Calculated properties

According to TASK, the Ge interstitial near the interface between HfO₂/SiO₂ and Si₀.₇₅Ge₀.₂₅(001) strained to Si (7.0 Å into the Si0.75Ge0.25 from interface 4, the lower (001) face of Si0.75Ge0.25 against SiO2, bonded to 2 Ge + 4 Si at charge +2, bonded to 3 Si at charge -2) (remark: one site in one model; one charge is only metastable; not converged with the cell's size; the same calculation in HSE06 missed its lab check) has an E(-1/-2) − EV, with EV of Si₀.₇₅Ge₀.₂₅ of 1.13 eV.

According to HISS, V_Si near the interface of coherently strained Si on Si₀.₇₅Ge₀.₂₅(001) (Si₀.₇₅Ge₀.₂₅ side of interface 1, d = 7.6 Å, NN = 1 Ge + 3 Si) (remark: one site in one model; a broken-symmetry spin state; the same calculation in HSE06 missed its lab check) has an E(+1/0) − EV, with EV of Si₀.₇₅Ge₀.₂₅ of 0.10 eV and an E(0/-1) − EV, with EV of Si₀.₇₅Ge₀.₂₅ of 0.72 eV.

According to HISS, a normal Si-Si bond with an extra H atom near the interface of SiO₂ on the (001) face of Si₀.₇₅Ge₀.₂₅ strained to Si (in the Si₀.₇₅Ge₀.₂₅, 1.6 Å away from interface 1) (remark: one site in one model; its depth differs with its charge; the same calculation in HSE06 missed its lab check) has an E(+1/-1) − EV, with EV of Si₀.₇₅Ge₀.₂₅ of 0.82 eV.